Calculated properties

rock-salt CrN (Fm-3m, No. 225)
functional: PBE
remark: not the ground state
net magnetization: 1.30 μB/atom

ordered Sc0.5Ga0.5N (P4/mmm, No. 123), constrained to the ScAlN2 lattice
functional: PET-OMat-S (machine-learned potential)
modulus of rigidity (Hill average): 152.0 GPa
Hill-averaged Young's modulus: 375.8 GPa
stiffness matrix element C11: 465.6 GPa
stiffness matrix element C12: 109.0 GPa
stiffness matrix element C13: 143.3 GPa
stiffness matrix element C33: 417.1 GPa

GeTi3O8 (C2/m, No. 12)
functional: r²SCAN
average volume per atom: 10.1 Å^3/atom

intermetallic CoPd3Cu2Sn6 (P-3m1, No. 164), uniaxially strained by -1% along [0001]
functional: r²SCAN
average volume per atom: 18.9 Å^3/atom

ordered WS1.75Se0.25 (P3m1, No. 156), at p = 2 GPa
functional: PBE
conduction-band effective mass: 0.50 mₑ

LiSbS2 (C2/c)
functional: PBEsol
average volume per atom: 19.7 Å^3/atom

Mg3Cu5O8 (magnesium copper oxide) (Pm, No. 6)
functional: SevenNet-0 (machine-learned potential)
remark: without LO-TO splitting
highest-frequency Γ mode without LO–TO splitting: 510 cm^-1

Sr4GeBr4 (P-43m)
functional: PBEsol
stiffness matrix element C11: 34.92 GPa
stiffness matrix element C12: 19.20 GPa
stiffness matrix element C44: -0.05 GPa

intermetallic MgAg2 (Immm, No. 71), -2.25% strain along the [001] axis, no transverse cell relaxation
functional: PET-MAD-S 1.6 (machine-learned potential)
remark: without LO-TO splitting
highest-frequency Γ mode without LO–TO splitting: 229 cm^-1

ordered Mo0.5W0.5Te2, two-dimensional structure, -1.5% in-plane biaxial strain
functional: PET-MAD-S 1.6 (machine-learned potential)
lowest ω_opt(Γ) (< 0 if imaginary): 52.19 cm^-1

ordered Sc0.5Al0.5N (R-3m, No. 166), (10-10) plane strained biaxially by +2.4%
functional: MACE-MPA-0 (machine-learned potential)
average volume per atom: 10.4 Å^3/atom

hexagonal CsMgCl3 (P63/mmc, No. 194), (0001) plane strained biaxially by -0.5%
functional: PBEsol+D3(BJ)
strain energy Es: 0.335 meV per atom
mean in-plane normal stress in the tension-positive convention: -0.275 GPa

matlockite-type BaFCl (P4/nmm)
functional: PBEsol+D3
direction-averaged hole mass mh (harmonic mean): 1.415 mₑ

ordered W0.75Mo0.25Se2 (P-6m2, No. 187), (0001) plane strained biaxially by -3%
functional: GFN1-xTB (tight binding)
average volume per atom: 18.1 Å^3/atom

SnSi2O6 (C2, No. 5), constrained to the TiSi2O6 lattice
functional: PBE+SOC
direction-averaged hole mass mh (harmonic mean): 2.984 mₑ

GaAl2Sb3 (gallium aluminum antimonide) (Imm2, No. 44)
functional: r²SCAN
average volume per atom: 29.3 Å^3/atom

Sc6BiSb (P-6m2)
functional: RPBE
density of states N(E) averaged over approximately EF ± 0.2 eV: 1.386 states/eV per atom

PdCoSi2 (palladium cobalt silicide) (P4mm, No. 99)
functional: PBEsol
remark: doubtful: the average over energy may be far from the value at the Fermi level itself, and can even change the other way
density of states N(E) averaged over approximately EF ± 0.4 eV: 0.457 states/eV per atom

V2O2Te (I41md, No. 109)
functional: r²SCAN
density of states N(E) averaged over approximately EF ± 0.2 eV: 0.752 states/eV per atom
spin polarization ratio near the Fermi energy: 72.90 %
largest local magnetic moment (spin contribution): 1.639 μB

HfZrGe2O8 (P2, No. 3)
functional: r²SCAN
conduction-band effective mass: 0.68 mₑ

Zn2GeSiN4 (Pc, No. 7), (010) plane strained biaxially by +3%
functional: PBEsol
remark: doubtful
strain energy Es: 22.79 meV per atom

Nb3CN2 (C2/m)
functional: PBE
E_form: -0.88 eV/atom

ordered SnS0.5Te0.5, two-dimensional structure, +2% in-plane biaxial strain
functional: LAK
computed direct gap Eg,dir: 1.058 eV

ZrWTe8 (zirconium tungsten telluride) (P422, No. 89)
functional: PET-OMat-S (machine-learned potential)
remark: without LO-TO splitting
highest-frequency Γ mode without LO–TO splitting: 200 cm^-1

RuGe (ruthenium germanide) (F-43m, No. 216)
functional: PBEsol
relative energy vs. the P213 polymorph: 926.8 meV per atom

intermetallic Li3Mn2Zn3 (P4mm, No. 99)
functional: PBE
density of states N(E) averaged over approximately EF ± 0.2 eV: 0.627 states/eV per atom
spin polarization ratio near the Fermi energy: -42.21 %
largest local magnetic moment (spin contribution): 3.699 μB

HfMoN2 (hafnium molybdenum nitride) (P-6m2, No. 187)
functional: PBEsol
lattice parameter along the a axis: 3.605 Å
lattice constant c: 4.385 Å
mass density: 10.18 g/cm³
average nearest-neighbor distance: 2.081 Å
shortest Hf nearest-neighbour distance: 2.081 Å
distance from hafnium to the furthest atom in its first coordination sphere: 2.192 Å

ZrTiO4 (Pnc2)
functional: PBEsol
average volume per atom: 11.2 Å^3/atom

BeSc2P2Se (P-6m2)
functional: PBE
remark: without LO-TO splitting
highest-frequency Γ mode without LO–TO splitting: 898 cm^-1

NaCrSe2 (sodium chromium selenide) (R-3m, No. 166), uniaxially strained by +1.5% along [1-100]
functional: LDA
largest local magnetic moment (spin contribution): 3.329 μB
experimental value: unstrained NaCrSe2 (R-3m): ordered moment 2.3 μB (for Cr, neutron diffraction)

SrTiO3 (strontium titanium oxide) (P4mm, No. 99), constrained to the BaTiO3 lattice
functional: PBE
lowest ω_opt(Γ) (< 0 if imaginary): -106.7 cm^-1

LuSi2NbO8 (I-4m2, No. 119)
functional: RPBE
remark: doubtful: it includes the strain energy of another functional's geometry
E_form: -2.60 eV/atom